Calculated properties

## antipolar Pbca-Hf0.5Zr0.5O2 with 12.5% of the host cations replaced by yttrium and 3.12% of the oxygen sites left vacant to compensate, εxx = εyy = 0% referred to the polar phase's (111) plane, this phase's own lowest-energy orientation, one SQS realization, Hf14Zr14Y4O62
r2SCAN+rVV10 results
mean Bader charge on Y atoms: 2.25 e
mean Bader charge on Hf atoms: 2.72 e
mean Bader charge on Zr atoms: 2.68 e
mean Bader charge on O atoms: -1.36 e

## antipolar Pbca-ZrO2 with 12.5% of the host cations replaced by yttrium and 3.12% of the oxygen sites left vacant to compensate, εxx = εyy = -2% referred to the polar phase's (111) plane, this phase's own lowest-energy orientation, one SQS realization, Zr28Y4O62
r2SCAN+rVV10 results
mean Bader charge on Y atoms: 2.25 e
mean Bader charge on Zr atoms: 2.68 e
mean Bader charge on O atoms: -1.36 e

## monoclinic (P21/c) HfO2 with Y on 6.25% of the cation sites and Mo on 3.12% of the cation sites, stress-free, one quasi-random Hf29Y2MoO64 cell
r2SCAN+rVV10 results
mean Bader charge on Y atoms: 2.23 e
mean Bader charge on Hf atoms: 2.72 e
mean Bader charge on Mo atoms: 2.85 e
mean Bader charge on O atoms: -1.35 e